First-principles data

Ca12N4AsP3 (Pm, no. 6) was studied in DFT (PBE), where its orientationally averaged effective hole mass (harmonic average) equals 0.387 m_0 and its mixing enthalpy with respect to Pnma Ca3NAs and Pnma Ca3NP equals 1.825 meV per atom.

Within DFT (PBEsol), Cs3BiSbBr9 (P3m1, no. 156) is found to have an orientationally averaged effective hole mass (harmonic average) of 1.052 m_0, a GH of 6.22 GPa, a Hill-averaged Young's modulus of 15.88 GPa, a maximum phonon frequency at Γ (simulation cell) of 201.4 cm^-1, a mixing enthalpy with respect to P-3m1 Cs3Bi2Br9 and P-3m1 Cs3Sb2Br9 of -0.027 meV per atom and a Poisson's ratio (Hill) of 0.277.